{"compound": "triclinic Ge₄TeSeS₄", "space_group": "P1", "method": "r2SCAN meta-GGA", "bulk modulus [GPa]": 9}
{"compound": "hexagonal NaLiO₂", "space_group": "P6₃/mmc", "method": "DFT-LDA", "E_f [eV atom⁻¹]": -1.6}
{"compound": "ZrTiPd", "space_group": "Cmcm", "method": "optB88-vdW", "V/N [Å3/atom]": 18}
{"compound": "La4Ga2Si3Ge3", "space_group": "C2", "method": "r²SCAN+SOC", "E_f [eV atom⁻¹]": -0.8}
{"compound": "BaMgSiSn2", "space_group": "I-4m2", "method": "HSE06 hybrid DFT", "average DOS within approximately ±0.2 eV of the Fermi level [states/eV per atom]": 0.292, "G_VRH [GPa]": 12.03, "polycrystalline Young's modulus (Hill) [GPa]": 32.94, "stiffness matrix element C11 [GPa]": 69.51, "stiffness matrix element C12 [GPa]": 18.58, "stiffness matrix element C13 [GPa]": 36.01}
{"compound": "orthorhombic In₂AlBAs₄", "space_group": "Amm2", "method": "DFT-LDA", "V/N [Å3/atom]": 22}
{"compound": "tetragonal CaPtAl₃", "space_group": "I4mm", "method": "r2SCAN meta-GGA", "E_f [eV atom⁻¹]": -0.7}
{"compound": "orthorhombic In₃Ga₃As₂Sb₄", "space_group": "Pmm2", "method": "PET-OMAD-S (machine-learned potential)", "wavenumber of the lowest-lying optical phonon at the Brillouin zone centre (negative if imaginary) [cm⁻¹]": 34.47, "average κ_L at 300 K [W/(m·K)]": 6.375, "average κ_L at 300 K (isotopically pure) [W/(m·K)]": 6.410}
{"compound": "monoclinic Ag₅Sn", "space_group": "C2", "system": "-3% biaxial strain in the (100) plane, other dimensions held", "method": "DFT (PBEsol)", "computed band gap E_g [eV]": 0.0}
{"compound": "Zn₂SiO₄-III", "space_group": "Pnma", "system": "+3% shear strain between [001] and [010]", "method": "r2SCAN meta-GGA", "strain energy [meV atom⁻¹]": 1.476, "σ_shear [GPa]": 1.274}
{"compound": "trigonal Ga₂NAs", "space_group": "P3m1", "system": "+1.5% biaxial strain in the (11-20) plane", "method": "r2SCAN meta-GGA", "cell parameter a [angstrom]": 3.627, "c lattice constant [angstrom]": 12.06, "density ρ [g/cm³]": 5.596, "average distance from each atom to its closest neighbor [angstrom]": 2.120, "shortest N nearest-neighbour distance [angstrom]": 1.953, "d_max from N to its first coordination shell [angstrom]": 2.190}
{"compound": "rhombohedral CaSc₂TiO₆", "space_group": "R-3", "system": "on the lattice of CaSc2HfO6", "method": "DSH", "computed band gap E_g [eV]": 6.8}